Computed values

With r²SCAN, we obtain for Ru at the Al site of the Σ3 (112) symmetric tilt grain boundary about [1-10] in L1₂ Al3Sc (number of solute atoms per unit GB area = 0.61 nm⁻²) (remark: not checked against measurements) a lowest segregation energy relative to the same kind of site in bulk Al3Sc (negative if bound) of -0.21 eV.